Simulation summary

Pt (space group Fm-3m) / revPBE / B0 236 GPa; vs experiment: bulk modulus = 277 GPa (298 K)